formula & system & method & mean length of its P-In bonds to the surface (before the kick) [Å] & Bader charge of the kicked P (before the kick) [e] & mean Bader charge of the In bonded to it (before the kick) [e] \\
\hline
clean (110) surface of InP & recoil ejection of P from the surface, kick 50° from the outward normal at a random open azimuth to the P atom, which has 3 P-In bonds to the surface and lies 0.01 Å below the highest atom, 1.47 nm² cell at 0 K & r2SCAN & 2.53 & -0.80 & 0.86 \\